Calculations on a Ta atom (bonded to 1 O at 2.02 Å and 5 N at 2.14 to 2.34 Å; bonded to the added O; 4.3 Å into the electrode from the electrode's other outer plane) at interstitial O (3.3 Å into the electrode from the electrode's outer plane) in a stack of a-Al2O3 between two TaN(001) contacts (4.8 extra O/nm²) with PBEsol ΔSCF on r2SCAN geometries (remark: atoms' shifts narrowly missed their lab check; one small model of the interface; the stack has a lower, rebuilt form; includes a wider rearrangement of the stack) yield a Ta 4f core-level shift relative to the same atom in the defect-free structure of 0.06 eV, an initial-state term of ΔEB(Ta 4f) relative to the same atom in the defect-free model of 0.07 eV and a final-state (screening) contribution to the Ta 4f binding energy shift relative to the same atom in the defect-free structure of -0.01 eV.

With r2SCAN ΔSCF, we obtain for N on Se's site next to Ta on W's site in 2H-WSe2 (P63/mmc) (2H polytype, at the measured lattice, charge 0, atom: Ta with 1 N at 2.02 Å and 5 Se at 2.58 to 2.62 Å, part of the defect) (remark: such values missed their lab check, which had only other elements; the frozen core may make Ta's shifts 10 to 20% too large) a Ta 4f BE shift referenced to the tantalum-on-tungsten defect with charge -1 of 0.51 eV, a Ta 4f initial-state CLS vs. Ta_W (q = -1) of 0.52 eV and a Ta 4f XPS shift due to final-state effects (referenced to tantalum substituting for tungsten in the -1 charge state) of -0.01 eV.